Formula; Symmetry; Case; Functional; Remark; Result
single B atom adsorbed on a suspended 2H-MoTe₂ monolayer; -; -; r²SCAN+rVV10; "the same atoms are lower as another defect; such values missed their lab check"; "(+1/0) CTL above the VBM 0.58 eV; (+1/0) CTL below the CBM 0.59 eV; defect level ε(+1/0) with respect to the vacuum level -4.50 eV; (0/-1) CTL above the VBM 1.23 eV; (0/-1) CTL below the CBM -0.06 eV; defect level ε(0/-1) with respect to the vacuum level -3.84 eV"
monoclinic ZrO2; P21/c; Al on Zr's site next to C on O's site, in its lowest form at each charge; DD-r²SCAN; not checked against measurements; "(+3/+2) CTL above the VBM 3.41 eV; pressure derivative of the (+3/+2) level position above the valence-band maximum -6 meV/GPa; pressure coefficient of the (+3/+2) transition level relative to the conduction band, as depth below the CBM 8 meV/GPa"
Si; -; Al–Pt complex (Al_Si–Pt_Si), energetically preferred configuration in each charge state; DD-r²SCAN; the spin is unsure; "(0/-1) CTL above the VBM 0.66 eV; pressure derivative of the (0/-1) level position above the valence-band maximum -7 meV/GPa; pressure coefficient of the (0/-1) transition level relative to the conduction band, as depth below the CBM -10 meV/GPa"
S site substituted by CO in free-standing 2D 1T-HfS₂; -; -; rev-vdW-DF2; "the same atoms are lower as another defect; such values missed their lab check"; "(0/-1) CTL above the VBM 1.05 eV; (0/-1) CTL below the CBM 0.18 eV; defect level ε(0/-1) with respect to the vacuum level -5.47 eV; (+2/0) CTL above the VBM 0.47 eV; (+2/0) CTL below the CBM 0.75 eV; defect level ε(+2/0) with respect to the vacuum level -6.04 eV"
gallium aluminum antimonide (GaAlSb₂); No. 115; interstitial Fe atom (Feᵢ), alloy with an ordered atomic arrangement; r²SCAN+rVV10 with HSE06 band edges; "a lower state may be missing; spin-orbit coupling matters here, and is left out; less sure for a partly filled d or f shell"; "(+1/0) CTL above the VBM 0.81 eV; (+1/0) CTL below the CBM 0.28 eV"
ceria (CeO₂); -; Ce-site Rh (Rh_Ce); r²SCAN with HSE06 band edges; "less sure for a partly filled d or f shell; r2SCAN misplaces the host's 4f levels; the host's gap may be too narrow"; "(+1/0) CTL above the VBM 1.66 eV; (+1/0) CTL below the CBM 1.96 eV; (0/-1) CTL above the VBM 2.03 eV; (0/-1) CTL below the CBM 1.60 eV; (-1/-3) CTL above the VBM 2.50 eV; (-1/-3) CTL below the CBM 1.13 eV"
HfSiO4; I41/amd; N on O's site next to a vacancy of O, in its lowest form at each charge; DD-r²SCAN; "its two charges lie on unlike sites or axes; not checked against measurements"; "(+2/+1) CTL above the VBM 2.77 eV; pressure derivative of the (+2/+1) level position above the valence-band maximum -13 meV/GPa; pressure coefficient of the (+2/+1) transition level relative to the conduction band, as depth below the CBM 37 meV/GPa"
Nb on Mo's site beside F on S's site in free-standing monolayer 2H-MoS2; -; -; r²SCAN+rVV10 + SOC; such values missed their lab check; "(0/-1) CTL above the VBM 1.80 eV; (0/-1) CTL below the CBM -0.07 eV; defect level ε(0/-1) with respect to the vacuum level -4.32 eV"
tetragonal GeO₂; -; Ge-site Ba (Ba_Ge); G₀W₀@r²SCAN + r²SCAN relaxation energies; "the host's gap may be too narrow; not converged with the cell's size; not checked against measurements"; "(0/-1) CTL above the VBM 1.51 eV; (-1/-2) CTL above the VBM 2.21 eV"
indium aluminum phosphide (InAlP₂); No. 115; Al-site Nb (Nb_Al); DD-RSH-CAM; "less sure for a partly filled d or f shell; a charge may not be stable"; "(+2/+1) CTL above the VBM 0.23 eV; (+2/+1) CTL below the CBM 2.14 eV"
magnesium oxide (MgO); -; Ti–H complex (Ti_Mg–Hᵢ), energetically preferred configuration in each charge state; HSE; not checked against measurements; "(+1/0) CTL above the VBM 4.05 eV; pressure derivative of the (+1/0) level position above the valence-band maximum 16 meV/GPa; pressure coefficient of the (+1/0) transition level relative to the conduction band, as depth below the CBM 48 meV/GPa"
an extra Ir atom in hydrogenated amorphous carbon (a-C:H) with 36% H; -; mean over cells' lowest sites; r²SCAN; "not checked against measurements; the glass is a bond-switching model; charge or spin leaves the guest in some cells"; (0/-1) CTL above the VBM 1.49 eV
free-standing SnO monolayer with Al at the Sn site; -; -; rev-vdW-DF2; such values missed their lab check; "(+1/0) CTL above the VBM 1.98 eV; (+1/0) CTL below the CBM 1.06 eV; defect level ε(+1/0) with respect to the vacuum level -3.60 eV"
bixbyite La₂O₃; -; interstitial Ag atom (Agᵢ); G₀W₀@r²SCAN + r²SCAN relaxation energies; "a lower state may be missing; less sure for a partly filled d or f shell; r2SCAN misplaces the host's 4f levels; the carriers may be the host's own; the host's gap may be too narrow; not converged with the cell's size; not checked against measurements"; "(+3/+2) CTL above the VBM 0.58 eV; (+2/+1) CTL above the VBM 0.61 eV; (+1/-1) CTL above the VBM 4.20 eV"
diamond (C); -; substitutional Au (Au_C), net spin moment: 1 μB for charge +2, 2 μB for charge +1; r²SCAN; "the spin is unsure; this method missed its lab check"; "(+2/+1) CTL above the VBM 0.27 eV; (+2/+1) CTL below the CBM 4.09 eV"
wurtzite BeO; No. 186; Be-site Fe (Fe_Be); r²SCAN with HSE06 band edges; "less sure for a partly filled d or f shell; the carriers may be the host's own; a charge may not be stable; the host's gap may be too narrow; this method missed its lab check"; "(+2/+1) CTL above the VBM 0.70 eV; (+2/+1) CTL below the CBM 8.87 eV"
4H-SiC; -; Cl–C complex (Cl_C–Cᵢ), C_h site, net magnetic moment 0 μB at q = +1 and 1 μB at q = 0, not the lowest-energy form but a metastable one at q = +1; DD-r²SCAN; it has rearranged away from the named sites; "(+1/0) CTL above the VBM 2.40 eV; (+1/0) CTL below the CBM 1.11 eV"
magnesium zinc selenide (MgZnSe₂); No. 115; interstitial Co atom (Coᵢ), alloy with an ordered atomic arrangement; r²SCAN+rVV10 with HSE06 band edges; "a lower state may be missing; less sure for a partly filled d or f shell; the host's gap may be too narrow"; "(+2/+1) CTL above the VBM 0.90 eV; (+2/+1) CTL below the CBM 2.04 eV; (+1/0) CTL above the VBM 2.69 eV; (+1/0) CTL below the CBM 0.25 eV"
monoclinic HfO₂; No. 14; Sn–Li complex (Sn_Hf–Liᵢ), net spin moment: 0 μB for charge +1, 1 μB for charge 0; HISS; "one charge is never the lowest (negative U); this method missed its lab check"; "(+1/0) CTL above the VBM 5.33 eV; (+1/0) CTL below the CBM 1.24 eV"
tetragonal BaTiO3; P4mm; Pt on Ti's site; r²SCAN with HSE06 band edges; "the perfect host is probably unstable at 0 K; spin-orbit coupling matters here, and is left out; less sure for a partly filled d or f shell; a charge may not be stable; the host's gap is unsure"; "(+2/+1) CTL above the VBM 0.78 eV; (+2/+1) CTL below the CBM 2.52 eV; (+1/0) CTL above the VBM 0.90 eV; (+1/0) CTL below the CBM 2.41 eV; (0/-1) CTL above the VBM 2.55 eV; (0/-1) CTL below the CBM 0.76 eV"
wurtzite AlN; P63mc; Ca on Al's site next to a vacancy of Al, net spin 2 μB at charge -2 and 1 μB at charge -3, in a metastable form at charge -2; r²SCAN; "the pair isn't bound at some charges; this method missed its lab check"; "(-2/-3) CTL above the VBM 2.14 eV; (-2/-3) CTL below the CBM 2.77 eV"
ZrSiO4; I41/amd; Cu on Si's site; r²SCAN with HSE06 band edges; "less sure for a partly filled d or f shell; the host's gap may be too narrow; this method missed its lab check"; "(+1/0) CTL above the VBM 0.80 eV; (+1/0) CTL below the CBM 5.65 eV; (0/-1) CTL above the VBM 1.67 eV; (0/-1) CTL below the CBM 4.78 eV; (-1/-2) CTL above the VBM 3.03 eV; (-1/-2) CTL below the CBM 3.42 eV"
ferroelectric LiNbO3; R3c; Ag on Li's site; r²SCAN with HSE06 band edges; "less sure for a partly filled d or f shell; a charge may not be stable; the host's gap is unsure"; "(+4/+3) CTL above the VBM 1.20 eV; (+4/+3) CTL below the CBM 3.83 eV; (+3/+2) CTL above the VBM 1.35 eV; (+3/+2) CTL below the CBM 3.68 eV; (+2/+1) CTL above the VBM 1.85 eV; (+2/+1) CTL below the CBM 3.18 eV"
β-Ga2O3; C2/m; S on O's site next to a vacancy of O, on the O site with 3 Ga neighbours at a mean 1.91 Å and the O site with 3 Ga neighbours at a mean 1.91 Å, net spin 1 μB at charge +1 and 0 μB at charge 0, in a metastable form at charge 0; r²SCAN; "one charge is never the lowest (negative U); this method missed its lab check"; "(+1/0) CTL above the VBM 2.09 eV; (+1/0) CTL below the CBM 0.93 eV"